Calculated properties

## BeCdSe2 (010) (No. 26), 20.9 Å film
r²SCAN results
surface energy: 0.45 J/m2

## Ti2MnFe (110) (No. 225), 8.3 Å film
LDA results
density of states within about 0.2 eV of the Fermi level: 1.152 states/eV per atom
spin polarisation near the Fermi level: -34.24 %
largest spin moment on one atom: 1.996 μB

## Au14CuGe (No. 38), neutral gold-site vacancy (VAu) (site 1 of 7), 32-atom cell
r²SCAN results
mean outward shift of the defect site's first shell of neighbours: -0.063 Å
largest shift of a host atom: 0.128 Å

## Fe5Si3 (P63/mcm)
HSE06 results
largest spin moment on one atom: 2.590 μB
lab value: ordered moment = 1.05 μB (D8_8 (Mn5Si3 type), for Fe, 0 K, 4d site)

## YFe2Ge2 (No. 139)
optB88-vdW results
net moment: 0.21 μB/atom

## Sr4Se3Te (No. 47)
GGA-PBEsol results
volume: 31.3 Å³/atom

## Rb2LaOsO6 (110) (No. 225), 9.0 Å film
HSE12s results
work function: 3.90 eV

## IrCoPtAl (No. 99)
SCAN+rVV10 results
density of states within about 0.2 eV of the Fermi level: 0.521 states/eV per atom
mean Fermi velocity: 4.399 10⁵ m/s
spin polarisation near the Fermi level: -34.68 %
largest spin moment on one atom: 2.193 μB